Computed values

r²SCAN run on MgHgS2 (R-3m) finished: magnetic moment = 0.0 μB/atom
r²SCAN run on LaSmYMgO5Cl (P21/c) (remark: 4f moments left out) finished: magnetic moment = 0.0 μB/atom
r²SCAN run on Hf3Pb2C2 (C2/m) finished: magnetic moment = 0.0 μB/atom
r²SCAN run on Sr3B2N4 (Fd-3m) finished: magnetic moment = 0.0 μB/atom
r²SCAN run on Ni6ZnGa5 (P-6m2) finished: magnetic moment = 0.0 μB/atom
r²SCAN run on Ga2GeO5 (Pnnm) finished: magnetic moment = 0.0 μB/atom
r²SCAN run on RbIrO3 (P63/mmc) finished: magnetic moment = 0.0 μB/atom
r²SCAN+rVV10 run on AgCuZnSiS4 (I-4) finished: magnetic moment = 0.0 μB/atom
r²SCAN+rVV10 run on Ca2SnS4 (Cmmm) finished: magnetic moment = 0.0 μB/atom
r²SCAN run on Zr13N14 (C2/m) finished: magnetic moment = 0.0 μB/atom
r²SCAN run on Be3Al2F12 (R-3c) finished: magnetic moment = 0.0 μB/atom
r²SCAN run on germanium diselenide (P42/nmc) finished: magnetic moment = 0.0 μB/atom
r²SCAN+U run on Ba4Cu3O6(CO3) (R3m) finished: magnetic moment = 0.0 μB/atom
r²SCAN run on ZnTa2O4 (P63/mmc) finished: magnetic moment = 0.0 μB/atom
r²SCAN+rVV10 run on Na3MgP2O6N (C2221) finished: magnetic moment = 0.0 μB/atom
r²SCANh run on orthorhombic perovskite lanthanum indate finished: magnetic moment = 0.0 μB/atom